{"compound": "bare Rh(111) surface", "system": "reaction RuCp2 → Ru(C5H5)* + C5H5* (dissociative adsorption), 0.99 nm² slab cell", "method": "rev-vdW-DF2//r²SCAN+rVV10", "remark": "not checked against measurements; its electronic state is in doubt; r2SCAN+rVV10's magnetism here may be an artefact", "reaction energy ΔE, separated reactants → product [eV]": -2.41, "E(product, best site found) − E(separated reactants) [eV]": -2.74}
{"compound": "2×1 reconstruction of the clean Ge(001) surface", "system": "reaction SiH3CH3(g) → SiH2CH3* + H* (dissociative adsorption; SiH2CH3 goes to the Ge atom and H to the B atom) at the two atoms of one dimer (bare Ge and bare B), 2.56 nm² slab cell", "method": "HSE06-D3(BJ)//r²SCAN+rVV10", "remark": "not checked against measurements", "reaction energy ΔE, separated reactants → product [eV]": -1.94}
{"compound": "clean TiN (100) facet", "system": "reaction MoO2Cl2 → MoO2Cl* + Cl* at a full inhibitor layer of pivalic acid (bound by tBuCOOH → C5H9O2* + ½ H2; 3.9 per nm²), lateral cell area: 1.78 nm²", "method": "optB88-vdW//r²SCAN+rVV10", "remark": "not checked against measurements; a product has no bond to the surface, and might desorb; the reference layer relaxed to a lower form", "reaction energy from the separated reactants to the adsorbed products [eV]": 0.70}
{"compound": "Si(110):H with one Si–H bond per top-layer atom", "system": "reaction Si-H* + GeH4 → Si-GeH3* + H2, lateral cell area: 1.25 nm²", "method": "ωB97M-V//r²SCAN+rVV10", "remark": "not checked against measurements", "reaction energy (from the separated reactants to the separated products, with the product in its lowest form found) [eV]": -0.17}